1. Al2O3 on Ge(001), Al atom (bonded to 4 O at 1.74 to 1.79 Å; 4.9 Å into the amorphous Al2O3 from the interface) in a stack: r2SCAN ΔSCF on HSE06 geometries (remark: atoms' shifts narrowly missed their lab check; one small model of the interface; the frozen core made Al's shifts 12% off in test molecules) core-level Al 2p binding-energy shift (relative to the mean line inside the amorphous Al2O3) -0.04 eV
2. amorphous SiO2 with 4.1 OH per nm², reaction O-H* + Zr(NMe2)4 → O-Zr(NMe2)3* + HNMe2 (Zr(NMe2)4 = tetrakis(dimethylamido)zirconium) at a full inhibitor layer of acetic acid (bound by AcOH + OH* → C2H3O2* + H2O; 3.4 per nm²), 1.45 nm² cell: rev-vdW-DF2//r2SCAN+rVV10 (remark: not checked against measurements; from a constrained structure, not a true saddle; one patch of a glass that a learned potential made; the slab has a lower form) transition-state energy (relative to the separated reactants) 0.23 eV, activation barrier (from the adsorbed state) 1.10 eV
3. P-doped amorphous SiO2 (PSG) with eight Si atoms for every P atom (simulation cell Si32P4O74), reaction P-O + HF → P-F + H-O of one molecule with one P-O bond, at one 1.58 Å bond between the attacked P (bonded to 4 O) and the leaving O (bonded to 1 P and 1 Si, bond angle 137°), selected for its low transition state: transition-state theory on r2SCAN+rVV10 (remark: not checked against measurements; the glass is a bond-switching model; other bonds change too; may be several orders of magnitude too high; the highest of 2 saddles; the H passes by way of another atom; a higher saddle may lie on the way; no tunnelling or back reaction) log10 of the rate constant in s⁻¹ (once the molecule is beside the bond, 25 °C) -11.0, log10 of the rate per bond in s⁻¹ (in equilibrium with the gas at 1 bar, 25 °C) -11.0
4. neutral Ne atom interacting with a neutral Ag atom in vacuum, lowest of the calculated electronic states: scalar-relativistic r2SCAN energy of the next electron configuration found above the lowest (0.5 Å apart) 0.36 eV, energy of the next electron configuration found above the lowest (0.7 Å apart) 0.77 eV, energy of the next electron configuration found above the lowest (0.8 Å apart) 0.54 eV, energy of the next electron configuration found above the lowest (0.9 Å apart) 0.50 eV, energy of the next electron configuration found above the lowest (1 Å apart) 0.40 eV, energy of the next electron configuration found above the lowest (1.1 Å apart) 0.54 eV
5. gas-phase reaction TeH(OH) → TeH + OH: CCSD(T)//PBE0-D3(BJ) (remark: not checked against measurements; spin-orbit coupling is treated only roughly) bond dissociation enthalpy at 298 K 247.2 kJ/mol
6. 4H-SiC(000-1) covered by adsorbed hydrogen, reaction SiH3(g) + H* → SiH4(g) (abstraction by a radical) at a surface C atom, cell area 0.98 nm²: transition-state theory on r2SCAN+rVV10 (remark: this method missed its lab check on barriers) log10 of the rate of crossing the barrier in s⁻¹ (from the gas at 1 Torr, per free site, 1100 °C) 3.4, log10 of the rate of crossing the barrier in s⁻¹ (from the gas at 1 Torr, per free site, 1350 °C) 3.7, log10 of the rate of crossing the barrier in s⁻¹ (from the gas at 1 Torr, per free site, 1600 °C) 4.0
7. amorphous InGaO_x (In/Ga = 1/1), O atom (bonded to 3 Ga; 3.85 Å from the defect) at interstitial H (charge -1; as H on metal; nearest metals Ga at 1.7 Å, Ga at 2.2 Å, In at 2.3 Å, In at 2.9 Å and Ga at 3.1 Å): DFT-r2SCAN (remark: such values missed their lab check; a learned potential made the glass; usually not the lowest form at this charge; includes a lasting rearrangement of the glass) quadrupole coupling C_Q of ¹⁷O 4.98 MHz, field-gradient asymmetry η 0.48
8. a 4-atom Al cluster on bare Ge(100), with buckled dimers (p(2×2)), lowest form found, unreacted with the surface: r2SCAN+rVV10 (remark: this method missed its lab check; may include a change of the surface itself) energy to detach one atom as an isolated adatom 0.15 eV
9. amorphous In-Ga-Zn-O (In:Ga:Zn = 1:1:2), O atom (neighbours Ga at 1.82 Å (which has 4 O), Zn at 1.94 Å (4 O), In at 2.19 Å (5 O)), defect-free, quenched sample 3, rearranged to a lower-energy structure, broadened by 1 eV, energy axis aligned to the experimental ZnO peak: LAK with a full core hole on r2SCAN geometries (remark: not checked against measurements; a learned potential made the glass) peak cross-section of the O K-edge absorption (the only peak) 1.22 Mb
10. the reaction BO* → B* + O* on Ru(0001): rev-vdW-DF2 (remark: not checked against measurements) reaction energy (each species adsorbed separately) 0.36 eV
11. AsH3/β-Si3N4(0001) adsorption system with site densities of 6.0 per nm² for OH and 6.0 per nm² for NH, adsorbed as the whole molecule, 0.67 per square nanometre: r2SCAN+rVV10 (remark: the surface is metastable, as it has a lower form) shortest nonbonded distance from adsorbate As to surface O 3.24 Å, largest change in As-H bond length on adsorption -0.002 Å
12. Ce-alloyed polar Pca2₁ HfO2 with Ce on 6.25% of cation sites, (001) thin film, in-plane biaxial strain -3%, one Hf30Ce2O64 quasirandom supercell, homogeneous ferroelectric switching with the path passing through the tetragonal polymorph: r2SCAN+rVV10 (remark: not checked against measurements) switching barrier 76.4 meV per formula unit, energy of the reversed state relative to the start, with the dopants left in place 3.6 meV per formula unit, spontaneous polarization (half the charge switched along c) 60.4 μC/cm²
13. N on O's site in amorphous InGaZnO4 of low density (5.24 g/cm³), at an O site originally bonded to Zn at 2.00 Å, In at 2.04 Å, In at 2.05 Å, Fermi level at the conduction band minimum, against ½N2 and ½O2: HISS (remark: a learned potential made the glass; not checked against measurements, and a related check on crystals missed; a single hole may be bound too weakly; one site in one model) formation energy (charge 0) 4.52 eV
14. dissociative electron attachment to gas-phase SF2Br yielding Br⁻ and SF2: r2SCAN-D4//ωB97X-D3(BJ) (remark: not checked against measurements) thermochemical threshold energy at 0 K -2.26 eV
15. the reaction CHCO* → CHC* + O* on Pt(111): RPBE//rev-vdW-DF2 activation barrier from the adsorbed reactant 3.20 eV
16. RuAl (ruthenium monoaluminide) in Pm-3m, self-supporting film (orientation (100), thickness 0.75 nm), 5 atomic layers thick, Al-terminated top and bottom, top side covered with 5.6 ordered F adatoms per nm², current in the [011] direction at 300 K: RPBE on rescaled r2SCAN geometries (remark: not checked against measurements) ballistic conductance per width (Fermi level shifted by -0.2 eV) 8.18 G₀/nm, ballistic conductance per width (Fermi level shifted by -0.1 eV) 7.33 G₀/nm, ballistic conductance per width (Fermi level shifted by +0.1 eV) 5.18 G₀/nm, ballistic conductance per width (Fermi level shifted by +0.2 eV) 5.13 G₀/nm
17. formation of the [Ru(OH)4(H2O)2]⁻ anion by H⁺ release from aqueous [Ru(OH)3(H2O)3]: r2SCAN-D4/SMD//B3LYP-D4 with no outer waters and a literature proton hydration energy (remark: the same calculation in ωB97M-V/SMD missed its lab check; the method's mean absolute error on like measurements is 4.0 log units) pKa at 25 °C 11.9
18. the reaction WOF4* + BH2* → WOF3* + BH2F* on W(110): harmonic transition-state theory on RPBE//rev-vdW-DF2 log10 of the forward rate constant in s⁻¹ (200 °C, per site at unit coverages) 3.0, log10 of the forward rate constant in s⁻¹ (300 °C, per site at unit coverages) 4.6, log10 of the forward rate constant in s⁻¹ (400 °C, per site at unit coverages) 5.8, log10 of the backward rate constant in s⁻¹ (300 °C, per site at unit coverages) -0.9
19. amorphous GaZnO_x (Ga/Zn = 1/5), O atom (bonded to 1 Ga and 2 Zn; 2.99 Å from the defect) at an O vacancy holding two H (charge 0; as two H on metals; the missing O was bonded to 4 Zn; nearest metals Zn at 1.7 Å, Zn at 1.8 Å, Zn at 2.8 Å, Zn at 2.9 Å and Zn at 3.7 Å): DFT-r2SCAN (remark: not checked against measurements; a learned potential made the glass; with the core hole its sign may differ) initial-state O 1s binding-energy shift (relative to its element's mean in the defect-free film) -0.47 eV, initial-state O 1s binding-energy shift (relative to the same atom without the defect) -0.08 eV
20. a free-standing (11-20) film of 4 cation layers cut from α (corundum, R-3c) Al2O3, indexed on a 4.8 × 4.8 × 13.0 Å cell, bare: r2SCAN+rVV10 (remark: not checked against measurements; the k-mesh can miss a band edge) ionisation energy (mean of both faces) 7.25 eV, electron affinity (mean of both faces) 3.29 eV, computed band gap (counting any surface states) 3.96 eV
21. the reaction Ti(N(CH3)2)3(Cp)* → Ti(N(CH3)2)2(Cp)* + N(CH3)2* on N/Ti-terminated TiN(100): harmonic transition-state theory on r2SCAN+rVV10//rev-vdW-DF2 (remark: the same calculation in rev-vdW-DF2 missed its lab check on barriers) log10 of the forward rate constant in s⁻¹ (200 °C) 1.3, log10 of the forward rate constant in s⁻¹ (300 °C) 2.8, log10 of the forward rate constant in s⁻¹ (400 °C) 3.9, log10 of the backward rate constant in s⁻¹ (300 °C, per site at unit coverages) -11.8, log10 of the reaction probability per collision from the gas (300 °C) -7.0
22. gas-phase reaction TiH(OiPr)3 → Ti(OiPr)2 + iPrOH: PBE0-D3(BJ) magnitude of the transition state's imaginary frequency 1134 cm-1, Ti-H distance in the transition state (breaking bond) 1.875 Å, Ti-O distance in the transition state (breaking bond) 1.942 Å, O-H distance in the transition state (forming bond) 1.175 Å
23. +2 charge state of a peroxide created by self-trapping of holes in a-In-Zn-O (In-to-Zn ratio of 5 to 1), on atoms within a few Å of an O site at the top of the valence band, originally bonded to Zn at 1.97 Å, Zn at 1.99 Å, In at 2.11 Å, In at 2.28 Å, Fermi level at the conduction band minimum, against the perfect film: DFT-r2SCAN (remark: a learned potential made the glass; not checked against measurements, and a related check on crystals missed; one site in one model; the holes would rather be in the valence band) formation energy (charge +2) 1.76 eV
24. Ge-alloyed polar Pca2₁ Hf0.5Zr0.5O2 with Ge on 6.25% of cation sites, zero stress, one Hf15Zr15Ge2O64 special quasirandom structure (SQS): r2SCAN+rVV10 volume per cation site 33.44 Å³, mean polar displacement of the anions from their fluorite sites 0.241 Å